ordered Ga0.6Al0.4P0.8Sb0.2 (Cm); r²SCAN (remark: doubtful); directional harmonic mean hole mass ⟨1/m_h*⟩⁻¹: 0.298 mₑ
MnTe2S6 (C2/m), isolated sheet, 2 layers; BEEF-vdW; maximum local spin moment: 2.832 μ_B
LiBeN (P21/c), (001) surface, 7.1 Å film; GGA-PBEsol; electron affinity (EA): 3.73 eV
SrH2PbO2Br2 (Cm), (010) surface, 6.0 Å film; HSE06; E_vac − E_VBM: 6.07 eV
ScHfZr6 (Amm2), neutral scandium-site vacancy (V_Sc), 32-atom cell, from the pure elements; HSE06 (remark: doubtful: it includes the strain energy of another functional's geometry); formation energy E_f: 3.02 eV
CoAg2Cu3 (P-3m1); GGA-PBEsol; polycrystalline shear wave velocity: 2.344 km s⁻¹; Θ_D (elastic): 332.3 K
Ga2AlBAs4 (R3m), (11-20) slab, 5.8 Å film; r²SCAN; electron affinity (EA): 4.48 eV
IrAsTe (P21/c), (001) slab, 12.4 Å film; LDA; E_vac − E_VBM: 4.92 eV
SrNiO3 (strontium nickelate) (Pnma), (001) slab, 10.7 Å film; HSE06 (remark: doubtful: it includes the strain energy of another functional's geometry); surface formation energy: 0.77 J m⁻²
perovskite LuGaO3 (Pnma), (100) slab, 8.3 Å film; GGA-PBEsol; electron affinity (EA): 3.78 eV
AlBN2 (Imm2); r2SCAN+D3(BJ); lattice parameter along the a axis: 2.668 Å; lattice parameter b: 25.04 Å; c-axis length: 4.544 Å
Sr2Zn2GeSn (P-6m2); r2SCAN+rVV10; ΔE_f: -0.61 eV/atom
Sc4CuAg3O8 (Imm2); HSE06; calculated VBM–CBM gap: 3.25 eV
Y4PtIn3 (P4/mmm); OFR2; DOS near E_F (about ±0.4 eV): 0.617 states/eV per atom
Sc2RuZn2 (I4/mmm), (101) slab, 9.4 Å film; GGA-PBEsol; surface formation energy: 1.84 J m⁻²
V4ZnGeC2 (P-6m2); HSE06 (remark: doubtful: it includes the strain energy of another functional's geometry); ΔE_f: -0.52 eV/atom